Calculated properties

| crystal | system | functional | remark | ΔE_vac (adsorbate-covered minus adsorbate-free surface) [eV] |
|---|---|---|---|---|
| clean (10-10)-oriented GaN surface | reacted hexafluoroacetylacetone (enol) (split into C5HF6O2 (on Ga and N) and H (on N)), areal coverage of 1.01 per square nanometer | r²SCAN on r²SCAN+rVV10 geometries | other products may be lower | 0.34 |
| AlN(10-10) fully covered with Al-NH2 and N-H groups (one NH2 per top Al, one H per top N) | adsorbed product of the step N-AlMe2* + N2H4 → N-AlMe(NHNH2)* + CH4 (earlier: AlMe3 monomer binds at N-H and loses Me as CH4), areal coverage of 1.08 per square nanometer | r²SCAN on r²SCAN+rVV10 geometries | the product may have lower forms | 0.03 |
| bare Ge(100), with buckled dimers (p(2×2)) | intact adsorbed AlEt3, coverage 0.78 per nm² | r²SCAN on r²SCAN+rVV10 geometries | at best metastable, as a reacted form is lower | 0.02 |
| hydroxylated monoclinic HfO2(-111), with 2.3 terminal OH and 2.3 bridging OH per nm² | intact adsorbed SnCl4, coverage 0.76 per nm² | r²SCAN on r²SCAN+rVV10 geometries | a bond of the surface opens | 0.48 |
| SiO2(10-10) (α-quartz) hydroxylated with 7.6 vicinal silanols per nm² | reacted HNMe2 (turned into C2H8N (with H from the slab, with no bond to the surface)), areal coverage of 0.76 per square nanometer | r²SCAN on r²SCAN+rVV10 geometries | other products may be lower | -1.15 |
| Si0.5Ge0.5(100), with OH on each dimer's Si and H on its Ge, on alternate sides of the row | intact adsorbed Hf(NMe2)4, coverage 0.82 per nm² | r²SCAN on r²SCAN+rVV10 geometries | one random arrangement of the alloy; at best metastable, as a reacted form is lower | -0.45 |
| amorphous Ta2O5 with 4.7 OH per nm² | reacted Hf(NMe2)4 (turned into C8H26HfN4 (with H2 from the slab, on O)), coverage 0.79 per nm² | r²SCAN on r²SCAN+rVV10 geometries | one small patch, and a learned potential made the glass; the surface is metastable, as it has a lower form; other products may be lower | -0.80 |
| hydroxylated (001) surface of anatase TiO2 with 4.7 terminal OH groups per nm² | adsorbed product of the step O-H* + MgCp2 → O-Mg(C5H5)* + CpH, areal coverage of 0.78 per square nanometer | r²SCAN on r²SCAN+rVV10 geometries | the real surface's full reconstruction is left out; the product may have lower forms | 0.38 |
| surface-hydroxylated m-ZrO2(-111) (4.5 OH_br/nm²) | adsorbed product of the step O-H* + SiH(NMe2)3 → O-SiH(NMe2)2* + HNMe2, areal coverage of 0.75 per square nanometer | r²SCAN on r²SCAN+rVV10 geometries | the product may have lower forms | -0.53 |
| Si(100)-(2×1), with one F on each dimer atom | intact adsorbed AlEt3, coverage 0.85 per nm² | r²SCAN on r²SCAN+rVV10 geometries | at best metastable, as a reacted form is lower | -0.06 |
| clean (100)-oriented MgO surface | intact adsorbed Hf(NEtMe)4, areal coverage of 0.71 per square nanometer | r²SCAN on r²SCAN+rVV10 geometries | - | -0.04 |
| hydroxylated hexagonal La2O3(0001), with 10.0 OH per nm² | adsorbed product of the step O-H* + O-Hf(C5H5)(NMe2)2* → (O)2Hf(C5H5)(NMe2)* + HNMe2 (earlier: HfCp(NMe2)3 binds at O-H and loses NMe2 as HNMe2), coverage 0.83 per nm² | r²SCAN on r²SCAN+rVV10 geometries | one of several forms of this termination; the surface is metastable, as it has a lower form; the product may have lower forms | 0.34 |